Simulation summary

crystal; space group; case; experimental value; functional; remark; result
KTi2As2H; P4/mmm; -; -; r²SCAN+rVV10; -; net magnetic moment μ 0.1 μ_B/atom
RbLuMo2O8; P-3m1; -; -; r2SCAN meta-GGA; -; ΔH_f -2.6 eV per atom
MnAu4; I4/m; -; -; r2SCAN meta-GGA; -; mean atomic volume 17 Å3/atom
SnGeO3; R-3; -; -; vdW-DF-cx; -; ΔH_f -1.6 eV per atom
ZnCa2; I4/mmm; (001) surface; -; r2SCAN meta-GGA; -; "E_a(NH3(g) dissociative adsorption, this run's XC functional) 0.24 eV; energy barrier for NH3 dissociation from the molecularly adsorbed state with the chosen functional 0.89 eV; E_TS for NH3 dissociation with this run's functional 0.24 eV; molecular adsorption energy of NH3 with the functional used -0.65 eV; dissociative adsorption energy of NH3 (adjacent fragments) with the functional used in this run -1.70 eV"
potassium acid fluoride; Pnnm; -; KHF2 (I4/mcm): formation enthalpy -927.7 kJ/mol (298.15 K); r²SCAN+rVV10; -; ΔH_f -2.4 eV per atom
PtBe; P213; -; -; r2SCAN meta-GGA; -; ΔH_f -0.7 eV per atom
As in Si(001) at +4% strain under Ga at Δμ = −1.1 eV; -; -; -; our DFT code (r²SCAN); -; "surface free energy 1.39 J/m^2; mean surface stress ⟨f⟩ 0.107 N/m; absolute chemical potential offset from the nearest phase boundary 0.62 eV; ΔE_seg -1.42 eV"
2H-metallic silver; -; (10-10) surface; Ag (Fm-3m): work function 4.6 eV (electrode layer, UPS); r2SCAN meta-GGA; -; workfunction 4.4 eV
solid solution of 42 mol% ZnS in ZnSe, N-doped at a level of 10^20.47 cm⁻³, grown under hydrogen (10^0 bar, 1000 °C, anion share 0.22) and thermally annealed at 450 °C; -; -; -; VASP (PBEsol with hybrid band edges); "hydrogen from H2 or its compound with the anion, whichever gives it the lower chemical potential; an upper limit"; log₁₀(p/cm⁻³) 0.0000
SnS doped to 10^20.4 cm⁻³ with sodium, grown at 300 °C in 10^−2.5 bar of hydrogen with the anion chemical potential a fraction 1 of the way from the anion-poor to the anion-rich limit, and subsequently annealed at 275 °C; -; -; -; VASP (PBEsol with hybrid band edges); "hydrogen from H2 or its compound with the anion, whichever gives it the lower chemical potential; in holes, at the solubility limit"; doping limit in cm⁻³ (log10) 19.70
ScNa3Br6; R3; -; -; HSE06 hybrid DFT; -; computed direct band gap 4.74 eV